DFT results

Task: estimate the r2SCAN result for a neutral Ta-site vacancy in alumotantite (AlTaO4) (in the tantalum-rich limit).
Answer: ΔEf without atomic relaxation 19.72 eV and change in net magnetisation 1 μ_B